DFT results

| Formula | Symmetry | Method | Lowest optical phonon at the zone centre (negative if imaginary) [cm⁻¹] | Mean electronic relative permittivity | Long-wavelength refractive index (mean over directions) |
|---|---|---|---|---|---|
| Cu3 S2 Ta1 Te2 | Cmm2 | DFT-PBEsol | 68.10 | 8.348 | 2.889 |